Simulation summary

r2SCAN+U run on Sc2WO6 (P2/c), neutral O vacancy, O-rich conditions finished: defect formation enthalpy ΔHf = 4.90 eV
r²SCAN run on Sc2AgZn (Fm-3m), neutral Zn vacancy, Zn-rich finished: defect formation enthalpy ΔHf = 1.66 eV
r²SCAN run on B2TeO6 (R-3), neutral O vacancy, O-rich conditions finished: defect formation enthalpy ΔHf = 3.82 eV
r2SCAN+rVV10 run on K2Cd3Te4 (C2/c), neutral Cd vacancy, Cd-rich finished: defect formation enthalpy ΔHf = 1.88 eV
r²SCAN run on FePd5 (Cmmm), neutral Fe vacancy, Fe-rich conditions finished: defect formation enthalpy ΔHf = 1.86 eV
r²SCAN run on Li7BiSe2 (C2/m), neutral Se vacancy, Se-rich finished: defect formation enthalpy ΔHf = 4.78 eV
r²SCAN run on Ca2Au9Zn2Sn (C222), neutral Ca vacancy, Ca-rich conditions finished: defect formation enthalpy ΔHf = 3.16 eV
r²SCAN run on TiB4O2N4 (P-1), neutral N vacancy, N-rich conditions finished: defect formation enthalpy ΔHf = 6.77 eV
r2SCAN+rVV10 run on AgHg3InTeS4 (P1), neutral Ag vacancy, Ag-rich conditions finished: defect formation enthalpy ΔHf = 0.98 eV
r2SCAN+U run on LiMg2NiO4 (Cmce), neutral O vacancy, O-rich conditions finished: defect formation enthalpy ΔHf = 2.79 eV
r²SCAN run on CaZn3Ti4O12 (Im-3), neutral O vacancy, O-rich conditions finished: defect formation enthalpy ΔHf = 5.54 eV
r²SCAN run on ScPb (I41/amd), neutral Sc vacancy, Sc-rich conditions finished: defect formation enthalpy ΔHf = 2.01 eV
r2SCAN+U run on Sn8W8O33 (P1), neutral O vacancy, O-rich conditions finished: defect formation enthalpy ΔHf = 0.72 eV
r²SCAN run on carborundum (SiC) (P-3m1), neutral Si vacancy, Si-rich conditions finished: defect formation enthalpy ΔHf = 5.53 eV
r²SCAN run on ScNi3 (P-4m2), neutral Ni vacancy, Ni-rich conditions finished: defect formation enthalpy ΔHf = 1.14 eV
r²SCAN run on aluminium chromate (Al2Cr3O12) (P21/c), neutral O vacancy, O-rich conditions finished: defect formation enthalpy ΔHf = 2.76 eV
r²SCAN run on ScSeS (C2/m), neutral Sc vacancy, Sc-rich conditions finished: defect formation enthalpy ΔHf = 6.50 eV
r²SCAN run on Ca2PaN3 (C2/c), neutral N vacancy, N-rich finished: defect formation enthalpy ΔHf = 4.16 eV
r²SCAN run on Sr3Ga2V3O12 (Ia-3d), neutral Ga vacancy, Ga-rich conditions finished: defect formation enthalpy ΔHf = 0.73 eV
r²SCAN run on yttrium indate (YInO3) (P63cm), neutral O vacancy, O-rich conditions finished: defect formation enthalpy ΔHf = 3.91 eV
r²SCAN run on PdPtSe2 (P42/m), neutral Se vacancy, Se-rich finished: defect formation enthalpy ΔHf = 3.24 eV
r²SCAN run on YIn2(BO3)3 (P-3c1), neutral O vacancy, O-rich finished: defect formation enthalpy ΔHf = 5.93 eV
r²SCAN run on Mn2FeO5 (Cmcm), neutral O vacancy, O-rich conditions finished: defect formation enthalpy ΔHf = 2.57 eV
r²SCAN run on Sc6Al4N3 (P4/mmm), neutral Al vacancy, Al-rich finished: defect formation enthalpy ΔHf = 1.95 eV
r²SCAN run on Li13Zn11N12 (P3m1), neutral N vacancy, N-rich finished: defect formation enthalpy ΔHf = 0.33 eV
r²SCAN run on Pt11Ge6 (Amm2), neutral Pt vacancy, Pt-rich conditions finished: defect formation enthalpy ΔHf = 0.18 eV
r2SCAN+rVV10 run on CsAgHfTe3 (Cmcm), neutral Ag vacancy, Ag-rich conditions finished: defect formation enthalpy ΔHf = -0.01 eV
r²SCAN run on Cr3C6Te4 (P-3m1), neutral C vacancy, C-rich finished: defect formation enthalpy ΔHf = 7.63 eV
r²SCAN run on wurtz-stannite CZSiS, neutral Cu vacancy, Cu-rich conditions finished: defect formation enthalpy ΔHf = 0.52 eV
r2SCAN+rVV10 run on ScSbS3 (R-3), neutral S vacancy, S-rich conditions finished: defect formation enthalpy ΔHf = 2.63 eV
r²SCAN run on Mn5FeCr6N12 (Cmmm), neutral N vacancy, N-rich conditions finished: defect formation enthalpy ΔHf = 1.27 eV
r2SCAN+U run on Li4Be3V3O12Cl (P-43n), neutral O vacancy, O-rich conditions finished: defect formation enthalpy ΔHf = 5.81 eV